1. Sc4IrNi2 [R-3m], (0001) surface, slab thickness = 21.5 Å: DFT (PBEsol) electron work function 2.65 eV
2. MoIr2, film with its surfaces parallel to the (001) planes, t_film ≈ 11 Å, surface ∥ parent {0001}_hex: HSE06 hybrid DFT electron work function 5.04 eV
3. FeCo3 [I4/mmm], (100) surface, slab thickness = 3.5 Å: HSE06 hybrid DFT (remark: doubtful) electron work function 3.97 eV
4. Ti6CSb2 [Fm-3m], (101) surface, 14.3 Å film: r2SCAN meta-GGA (remark: doubtful) electron work function 4.02 eV
5. Sr3In4Ga2 [C2/m], (010) surface, slab thickness = 4.9 Å: HSE06 hybrid DFT electron work function 3.25 eV
6. SrAgCu, film with its surfaces parallel to the (11-20) planes, around 11 Å in thickness: HISS electron work function 3.05 eV
7. WMo2Ge4Si2 [Fmm2], (100) surface, slab thickness = 9.2 Å: HSE06 hybrid DFT electron work function 4.26 eV
8. ScZr4Cu [P4/mmm], (110) surface, 4.5 Å film: vdW-DF-cx electron work function 3.13 eV
9. Sr2Ga3 [Cmcm], (001) surface, slab thickness = 6.5 Å: r2SCAN meta-GGA electron work function 2.89 eV
10. WCr [P4/nmm], (001) surface, slab thickness = 12.0 Å: DFT-LDA electron work function 4.58 eV
11. ordered LaSe0.8S0.2 [I4/mmm], (100) surface, slab thickness = 4.2 Å: TASK electron work function 1.35 eV
12. Sr2Ir [Fm-3m], (110) surface, slab thickness = 7.6 Å: rev-vdW-DF2 electron work function 2.96 eV
13. YNiGe2 [Cmcm], (100) surface, slab thickness = 10.1 Å: HSE06 hybrid DFT electron work function 4.14 eV
14. 1T-TiSSe, nanosheet, 3-layer slab: DFT-LDA (remark: doubtful) electron work function 5.74 eV
15. AuSb [R-3m], (11-20) surface, 6.1 Å film: r2SCAN meta-GGA electron work function 4.69 eV
16. Nb2PdSi2 [P4/mbm], (100) surface, slab thickness = 12.8 Å: DFT (PBEsol) electron work function 3.89 eV
17. LaAu2, film with its surfaces parallel to the (110) planes, ~8 Å thick, outermost Au replaced by Ag: DFT (PBEsol) electron work function 3.37 eV
18. Mg2Ir2Si [P4/mbm], (100) surface, 9.1 Å film: TM electron work function 4.01 eV
19. MnFe3Co, film with its surfaces parallel to the (010) planes, around 8 Å in thickness, indices relative to the ordered structure's axes, outermost Mn exchanged for Ni: DFT (PBEsol) electron work function 4.95 eV
20. RhNiCuGa, film with its surfaces parallel to the (110) planes, ~8 Å thick, outermost Cu replaced by Ag: DFT (PBEsol) electron work function 4.88 eV
21. Y4AsTe3 [I4/mmm], (100) surface, slab thickness = 15.0 Å: N12 electron work function 2.75 eV
22. ZrMn2B2 [I4/mmm], (100) surface, slab thickness = 10.1 Å: HISS (remark: doubtful) electron work function 4.14 eV
23. La2RhAs2 [P63/mmc], (11-20) surface, slab thickness = 6.4 Å: r2SCAN+rVV10 electron work function 3.56 eV
24. Pt8Ag [P-31m], (0001) surface, slab thickness = 6.8 Å: MS1 electron work function 5.77 eV